Simulation summary

| compound | symmetry | functional | result |
|---|---|---|---|
| Cd2SnO4 | Pbam | DFT-r2SCAN | hole mass in the heaviest direction 41.51 mₑ; holes' distance to the next band at their edge 0.02 eV; electrons' least distance to the next band, among the states near their edge 2.94 eV; holes' least distance to the next band, among the states near their edge 0.00 eV; mean mass of the heavier carrier 2.91 mₑ |
| Y2Pt2Ge3As | Immm | DFT-r2SCAN | formation energy -0.9 eV/atom |